{"compound": "o-hafnium oxide", "space_group": "Pca21", "system": "N_{O}-Si_{Hf}, charge 0, spin 1/2, on the O site with 3 Hf at a mean 2.10 Å, about C1 symmetry, nucleus: O with 4 Hf at 2.11 to 2.27 Å, 2.88 Å from the atom with the most spin", "method": "r2SCAN on HSE06 geometries", "remark": "this charge is never the stable one; the electron may be partly the host's own; in a test radical the isotropic part was over 25% off the all-electron value", "isotropic ¹⁷O hyperfine coupling a [MHz]": -7.40, "axial ¹⁷O hyperfine coupling b (A∥ = a + 2b) [MHz]": -3.14}